Simulation summary

[GGA-PBEsol] (2×1)-reconstructed Si(100) surface with each dimer atom capped by a single H, band of the antisymmetric Si-O stretch of O bonded to C and Si (mixed with the O-C stretch of CH3 bonded to O; one mode per cell) at the reacting site after the step Si-H* + SiPh(OMe)3 → Si-SiPh(OMe)2* + MeOH, 1.2 nm² surface cell (remark: not checked against measurements; the product may have lower forms): integrated IR absorption intensity per cell, polarised along the surface normal = 9.2 km/mol